Simulation summary

We ran B3LYP-D4/C-PCM on the aqueous cleavage of the Ge-O bond of GeH(GeH3)2-OH (a cluster model of germanium) by HF (3 further explicit waters, etchant at 1 mol/L, associative path) (remark: this method missed its lab check) and found that its rise in G at 25 °C evaluated between the same two points as the ωB97M-V barrier is 64.1 kJ/mol.

When w-AlN:Y with Y at 16.7% of cation sites (stress-free, one quasi-random Al40Y8N48 cell, single domain) is calculated with r2SCAN meta-GGA (remark: not checked against measurements), the second-order elastic constant C11 is 317 GPa, the second-order elastic constant C12 is 137 GPa, the second-order elastic constant C13 is 116 GPa, the second-order elastic constant C33 is 291 GPa and the second-order elastic constant C44 is 97 GPa.

When the gas-phase dissociation nHexNH2⁺ → NH2CH2CH2CH2CH2⁺ (rearranged) + C2H5 (parent molecule: hexylamine) is calculated with ωB97M-V//ωB97X-D3(BJ) (remark: not checked against measurements), the 0 K dissociation energy is 0.30 eV.

When a C atom (bonded to 2 H, N and C; one of 3 alike) of intact adsorbed NEt3 on bare TiN(100) (coverage 0.86 per nm²) is calculated with r2SCAN ΔSCF on r2SCAN+rVV10 geometries (remark: not checked against measurements; the hole is probably overscreened in this small cell), the core-level C 1s binding-energy shift (relative to C bonded to 2 H, N and C in gaseous NEt3, after adding the adsorbate-free surface's work function) is -1.12 eV and the final-state (screening) part of the C 1s shift (relative to C bonded to 2 H, N and C in gaseous NEt3, after adding the adsorbate-free surface's work function) is -1.88 eV.

We ran B2GP-PLYP-D3(BJ)//ωB97X-D3(BJ) on the gas-phase dissociative electron attachment e⁻ + HfCl3(OEt) → HfCl3 + OEt⁻ (remark: not checked against measurements) and found that its 0 K thermochemical threshold energy is 3.89 eV.

When gaseous PO (name: phosphorus monoxide) is calculated with binary-encounter-Bethe (BEB) theory on Hartree-Fock orbitals with an ωB97M-V threshold (remark: not checked against measurements), the electron-impact ionization rate constant (Maxwellian EEDF, Te = 2 eV) is 2e-16 m³/s, the electron-impact ionization rate constant (Maxwellian EEDF, Te = 3 eV) is 1.2e-15 m³/s, the electron-impact ionization rate constant (Maxwellian EEDF, Te = 5 eV) is 6.7e-15 m³/s and the electron-impact ionization rate constant (Maxwellian EEDF, Te = 10 eV) is 3.2e-14 m³/s.

When gaseous Ta(NtBu)Cl3 (name: (tert-butylimido)trichlorotantalum) is calculated with binary-encounter-Bethe (BEB) theory on Hartree-Fock orbitals with an ωB97M-V threshold (remark: not checked against measurements; Hartree-Fock's electronic state may differ from DFT's), the total electron-impact ionization cross section at the peak is 24.8 Å² and the electron energy at the peak of the ionisation cross section is 74 eV.

When a surface O atom (bonded to 3 Al, and to Zn of the adsorbate; 0.2 Å below the adsorbate-free surface's top heavy atom) beside intact adsorbed ZnEt2 on pristine α-Al₂O₃(0001) (coverage 0.73 per nm²) is calculated with r2SCAN ΔSCF on r2SCAN+rVV10 geometries (remark: its lab check passed, but had no case like this; at best metastable, as a reacted form is lower), the oxygen 1s ionisation energy referred to the adsorbate-free surface's vacuum level after calibration against a single measured line is 535.91 eV, the O 1s core-level shift with respect to the substrate line is 0.57 eV, the O 1s core-level shift excluding final-state screening, relative to the same line of the substrate is 0.44 eV and the final-state term of ΔEB(O 1s) relative to the substrate peak is 0.13 eV.

We ran ωB97X-D3(BJ) on gaseous SnI2⁺ (doublet, rearranged, cation of: tin diiodide) and found that its E_ZPE is 0.031 eV.

When Ta on Sn's site in α-SnO (P4/nmm) is calculated with DD-RSH-CAM + a hydrogenic model with r2SCAN's band mass (remark: an unsure finite-size correction; spin-orbit coupling matters here, and is left out; less sure for a partly filled d or f shell; the host's gap may be too wide; this method missed its lab check), the charge-state transition level (0/+1) referenced to the VBM is 0.49 eV and the charge-state transition level (0/+1) under the CBM is 0.01 eV.

We ran HSE06 on r2SCAN+rVV10 geometries on yttrium and tantalum co-doped ZrO₂, monoclinic P21/c polymorph, 6.25% and 6.25% of cation sites respectively (clamped to the polar phase's (001) plane at -2% biaxial strain, in its own lowest orientation, one quasi-random Zr28Y2Ta2O64 cell) (remark: not checked against measurements) and found that its HOMO offset relative to the polar Pca2_1 film, with levels aligned at the anions is -0.11 eV and its CBO with respect to the polar Pca21 film, aligned at the anions is -0.19 eV.

We ran HSE06 hybrid DFT on an Au substitutional paired with a H interstitial defect in Si-I (net spin 2 μB at charge 0 and 1 μB at charge -1) (remark: the spin is unsure) and found that its charge-state transition level (-1/0) referenced to the VBM is 0.63 eV and its charge-state transition level (-1/0) under the CBM is 0.51 eV.

When the reaction CHOH* → CH* + OH* on Ir(111) precovered with 7.8 CH per nm² (1.03 nm² cell) is calculated with r2SCAN+rVV10//rev-vdW-DF2 (remark: not checked against measurements), the reaction energy for separately adsorbed reactants and products is -0.10 eV.

When an O atom (neighbours Zn at 1.92 Å (which has 4 O), Zn at 1.94 Å (4 O), Zn at 1.95 Å (4 O), Zn at 2.14 Å (4 O); 2.42 Å from the defect) at interstitial H (charge -1; as H on metal; nearest metals Zn at 1.6 Å, Zn at 1.7 Å, Zn at 2.7 Å, Zn at 2.7 Å and Zn at 2.8 Å) in amorphous ternary oxide containing indium and zinc in a mole ratio of 1 to 5 is calculated with r2SCAN meta-GGA (remark: not checked against measurements; a learned potential made the glass; usually not the lowest form at this charge; without the cell's charged background, about 0.2 eV higher per unit of positive charge; with the core hole its sign may differ), the initial-state O 1s core-level shift (CLS) from the mean O binding energy in the defect-free film is -0.24 eV and the initial-state ΔBE(O 1s) vs. the same atom without the defect is -0.62 eV.

We ran r2SCAN meta-GGA on an H atom (neighbours Zn at 1.76 Å (which has 4 O); nearest O at 2.22 and 2.44 Å) with the most spin in its sphere at interstitial H (charge 0; as H on metal; nearest metals Zn at 1.8 Å, Ga at 2.6 Å, Ga at 2.7 Å, Ga at 2.8 Å and Ga at 2.9 Å) in amorphous ternary oxide containing gallium and zinc in a mole ratio of 1 to 1 (remark: a learned potential made the glass; this form is never the stable one in HSE06) and found that its integrated s spin density within the atom's PAW sphere is 0.280 electrons.

We ran LC-ωPBE-D3(BJ)/SMD//B3LYP-D4 on the aqueous reaction Si(NH₂)(OH)₂-NHSiH₃ + HF + H₃O⁺ (Si–N cleavage, silicon nitride cluster model) (3 further explicit waters, etchant at 1 mol/L, its parts already together, associative path) (remark: this method missed its lab check) and found that its complexation free energy at 25 °C (reactant complex minus separated reactants) is -18.6 kJ/mol, its Gibbs energy of activation Δ‡G for TS1 measured from the isolated reactants (formation of the Si-F bond, 25 °C) is -6.2 kJ/mol, its ΔG of the first intermediate (adduct) vs. separated reactants at 25 °C is -53.3 kJ/mol, its TS2 free energy referenced to the free reactants (H-transfer step, T = 25 °C) is -50.0 kJ/mol, its free energy of intermediate 2 (an adduct) with respect to the isolated reactants at 25 °C is -74.5 kJ/mol and its ΔG of the product complex vs. separated reactants (25 °C) is -111.1 kJ/mol.